Crystal; Case; Theory; Remark; Result
amorphous SiO₂ with 4.1 OH groups/nm²; "C atom (in C6H6N; bonded to H and 2 C; one of 5 alike) of the adsorbed product of the step OH* + aniline → NHPh* + H2O, surface concentration Γ = 0.69 nm⁻²"; r2SCAN ΔSCF on r2SCAN+rVV10 geometries; "not checked against measurements; one small patch, and a learned potential made the glass; the surface is metastable, as it has a lower form; the product may have lower forms"; "core-level C 1s binding-energy shift (relative to C bonded to H and 2 C in gaseous aniline, C-C 1.39 to 1.40 Å) 0.11 eV; initial-state part of the C 1s shift (relative to C bonded to H and 2 C in gaseous aniline, C-C 1.39 to 1.40 Å) 0.77 eV; final-state (screening) part of the C 1s shift (relative to C bonded to H and 2 C in gaseous aniline, C-C 1.39 to 1.40 Å) -0.66 eV"
N-incorporated SiO₂ on the polar surfaces of 4H-SiC; "C atom (bonded to 1 O at 1.43 Å and 3 Si at 1.91 to 1.95 Å; 3.1 Å from the defect's centre; 0.8 Å into the 4H-SiC from the interface at the C face (000-1) of 4H-SiC) at interstitial H (charge +1; 0.1 Å into the amorphous SiO2 from the interface at the C face (000-1) of 4H-SiC) in a stack"; HSE06 ΔSCF; "atoms' shifts narrowly missed their lab check; one small model of the interface"; C 1s XPS chemical shift from the mean binding energy in the defect-free 4H-SiC interior 2.89 eV
hydroxylated m-HfO₂(-111) slab with 2.3 singly coordinated and 2.3 bridge-bonded OH groups per nm² of surface; "C atom (bonded to 3 H and C; one of 3 alike) of intact adsorbed tBuNH2, surface concentration Γ = 0.76 nm⁻²"; HSE06 ΔSCF on r2SCAN+rVV10 geometries; not checked against measurements; core-level C 1s binding-energy shift (relative to C bonded to 3 H and C in gaseous tBuNH2) -0.16 eV
(0001) face of ruthenium with 25% of its hcp hollows filled by oxygen in a 2×2 superstructure; "C atom (in C2H6In; bonded to 3 H and In; one of 2 alike) of the adsorbed product of the step InMe3 → InMe2* + Me*, surface concentration Γ = 0.99 nm⁻²"; r2SCAN ΔSCF on r2SCAN+rVV10 geometries; "not checked against measurements; the product may have lower forms"; "ΔBE(C 1s) vs. C bonded to 3 H and In in InMe3(g) (adsorbate-free surface work function added) 0.23 eV; initial-state part of the C 1s shift (relative to C bonded to 3 H and In in gaseous InMe3, after adding the adsorbate-free surface's work function) 1.94 eV; final-state (screening) part of the C 1s shift (relative to C bonded to 3 H and In in gaseous InMe3, after adding the adsorbate-free surface's work function) -1.71 eV"
bare Si(100) slab with p(2×2) dimer buckling; C atom (bonded to H and 2 C, and to Si of the surface) of intact adsorbed Pt(MeCp)Me3, surface concentration Γ = 0.85 nm⁻²; PBEsol ΔSCF on r2SCAN+rVV10 geometries; "not checked against measurements; partly dissociated, with a bond stretched by over 18%; at best metastable, as a reacted form is lower"; core-level C 1s binding-energy shift (relative to C bonded to H, 2 C and Pt in gaseous Pt(MeCp)Me3, 1.41, 1.43 and 2.33 Å from its heavy neighbours) -0.90 eV